Task: estimate the DFT (r2SCAN) result for La₅Ir₃Ga₂ (space group I2₁3, cubic).
Answer: colour CIELAB (L*) 74, colour CIELAB (a*) 1, colour CIELAB (b*) -3 and colour CIELAB (C*) 3

Task: estimate the r2SCAN+rVV10 result for SrRhSn (space group P4/nmm).
Answer: states at the Fermi level per eV per atom of its element (Sr 4d) 0.65, states at the Fermi level per eV per atom of its element (Rh 4d) 0.65, states at the Fermi level per eV per atom of its element (Sn 5s) 0.018 and states at the Fermi level per eV per atom of its element (Sn 5p) 0.48

Task: estimate the DFT (r2SCAN) result for Sr₂Mg₄Sn₃Bi (space group P-4m2, tetragonal).
Answer: energy of formation -0.49 eV/atom

Q: What does DFT (r2SCAN) give for SrPd₃Cu₂ (space group P6/mmm, hexagonal)?
A: The plasma frequency is 4.01 eV, the rms Fermi velocity is 5.61 ×10⁵ m/s, the resistivity times mean free path is 18.2 ×10⁻¹⁶ Ω m², the lowest plasma frequency is 3.71 eV, the highest plasma frequency is 4.55 eV and the resistivity times mean free path along best axis is 17.4 ×10⁻¹⁶ Ω m².

Q: What does r2SCAN+rVV10 give for Cs2CaMgAs2 (space group P-4m2)?
A: The elastic constant (C11) is 52.2 GPa, the elastic constant (C12) is 14.0 GPa, the elastic constant (C13) is 15.5 GPa, the elastic constant (C33) is 36.5 GPa, the elastic constant (C44) is 10.1 GPa and the elastic constant (C66) is 27.6 GPa.

Task: estimate the DFT (r2SCAN) result for Li₁₃Sn₅ (space group P-3m1, trigonal).
Answer: unscreened plasma energy of free electrons 3.95 eV, least unscreened plasma energy over polarisations 2.86 eV, lowest plasmon 12.30 eV, sunlight absorbed by an opaque piece 52 %, daylight through a 10 nm film 44 % and width of hyperbolic range 0.00 eV

Q: What does DFT (r2SCAN) give for LaRhGa (space group Pnma)?
A: The absorption of a small sphere in water (400 to 700 nm) is 14 μm²/μm³ and the absorption of a small sphere in water (700 to 1350 nm) is 5.3 μm²/μm³.

Task: estimate the r2SCAN+rVV10 result for CdPb₂O₂At₂ (space group C2/m, monoclinic).
Answer: energy of formation -1.00 eV/atom

Task: estimate the DFT (r2SCAN) result for Ni₆CuAl₅ (space group Immm, orthorhombic).
Answer: interband ε2 (3 eV) 9.4 and interband ε2 (5 eV) 10

Task: estimate the DFT (r2SCAN) result for La₃Pt₂Zn₉ (space group Immm, orthorhombic).
Answer: resistivity times mean free path along worst axis 32.9 ×10⁻¹⁶ Ω m²

Q: What does DFT (r2SCAN) give for Ca3Ni2Al7 (space group R-3m)?
A: The states at the Fermi level per eV per atom of its element (Ca 3d) is 0.45, the states at the Fermi level per eV per atom of its element (Ni 3d) is 0.50 and the states at the Fermi level per eV per atom of its element (Al 3p) is 0.38.

Q: What does r2SCAN+rVV10 give for LaAuSb2 (space group P4/nmm)?
A: The interband ε2 (0.5 eV) is 26, the interband ε2 (0.75 eV) is 20, the interband ε2 (1 eV) is 14, the interband ε2 (1.25 eV) is 14, the interband ε2 (1.5 eV) is 16 and the interband ε2 (2 eV) is 23.

Task: estimate the r2SCAN+rVV10 result for In(TeO3)Cl (space group P21/c).
Answer: elastic constant (C46) -7.8 GPa

Task: estimate the DFT (r2SCAN) result for ZrPtAg (space group I4mm, tetragonal).
Answer: colour CIELAB (L*) 74, colour CIELAB (a*) -2, colour CIELAB (b*) 11 and colour CIELAB (C*) 11

Q: What does DFT (r2SCAN) give for TlYHgF₆ (space group P312, trigonal)?
A: The mean Bader charge (Tl) is 0.92 e, the mean Bader charge (Y) is 2.38 e, the mean Bader charge (Hg) is 1.33 e and the mean Bader charge (F) is -0.77 e.

Task: estimate the DFT (r2SCAN) result for Mg6PdZn (space group I4/mmm).
Answer: reflectance (450 nm) 83 %, reflectance (550 nm) 81 %, reflectance (633 nm) 80 % and reflectance (650 nm) 80 %

Task: estimate the DFT (r2SCAN) result for Ca₃Np₂PuN₆ (space group C2/m, monoclinic).
Answer: volume 15.1 Å³/atom

Task: estimate the r2SCAN+rVV10 result for C₈H₇IO (space group Cc, monoclinic).
Answer: mean Bader charge (C) 0.07 e, mean Bader charge (H) 0.07 e, mean Bader charge (O) -1.20 e and mean Bader charge (I) 0.16 e

Q: What does r2SCAN+rVV10 give for orthorhombic SiSe2 (space group Ibam)?
A: The gap slope with pressure is -241 meV/GPa, the calculated gap slope with log volume is 2.86 eV, the calculated least direct gap slope with log volume is 1.55 eV and the hydrostatic bulk modulus is 11.9 GPa.

Task: estimate the r2SCAN+rVV10 result for Rb₂CdThS₄ (space group P2/m, monoclinic).
Answer: energy above hull 38 meV/atom, cohesive energy 4.33 eV/atom, density 4.83 g/cm³ and formation energy with spin-orbit coupling -1.623 eV/atom

Q: What does DFT (r2SCAN) give for ZrPd₁₂Al₃ (space group P4/mmm, tetragonal)?
A: The interband ε2 (3 eV) is 13 and the interband ε2 (5 eV) is 6.6.

Q: What does hybrid DFT (HSE06) give for MgMnP₂O₇ (space group P-1, triclinic)?
A: The calculated least direct gap is 5.25 eV.

Q: What does DFT (r2SCAN) give for KAgF₅ (space group C2/m, monoclinic)?
A: The states at the Fermi level per eV per atom of its element (Ag 4d) is 0.21 and the states at the Fermi level per eV per atom of its element (F 2p) is 0.058.

Q: What does r2SCAN+U shifted to the HSE06 gap give for CaVSi₄O₁₁ (space group Pna2₁, orthorhombic)?
A: The refractive index at long wavelengths is 1.54, the electronic permittivity is 2.36, the refractive index at 589 nm is 1.55, the birefringence at long wavelengths is 0.046, the birefringence at 589 nm is 0.050 and the Abbe number is 61.

Task: estimate the DFT (r2SCAN) result for Ca₃La₄O₉ (space group R3, rhombohedral).
Answer: distance to the next valence band 0.10 eV

Task: estimate the r2SCAN+rVV10 shifted to the HSE06 gap result for Sr2Ca3Sb4 (space group P21/c).
Answer: refractive index at 589 nm (at 52° from a) 3.66, refractive index at 589 nm (along b) 4.02 and refractive index at 589 nm (at 29° from c) 4.37

Q: What does r2SCAN+rVV10 give for C₆H₆Br₂Cl₂CuN₄ (space group C2/c, monoclinic)?
A: The net moment is 0.00 μB/atom.

Q: What does DFT (r2SCAN) give for RhPtZn (space group Pm, monoclinic)?
A: The states at Fermi level with spin-orbit coupling is 0.62 per eV per atom and the cohesive energy with spin-orbit coupling is 4.30 eV/atom.

Q: What does r2SCAN+U give for Rb₂Cu₃NiF₁₂ (space group R-3m, rhombohedral)?
A: The energy of formation is -2.20 eV/atom.

Q: What does r2SCAN+rVV10 give for SrAl2Cl8 (space group I41/acd)?
A: The hole mass (in the ab plane) is 18 m_e and the hole mass (along c) is 18 m_e.

Q: What does DFT (r2SCAN) give for La₁₇Al₄Si₉N₃₃ (space group F-43m, cubic)?
A: The calculated least direct gap is 2.15 eV.

Task: estimate the r2SCAN+rVV10 result for MnPd₂O₆ (space group P-31m, trigonal).
Answer: mean electron mass 0.80 m_e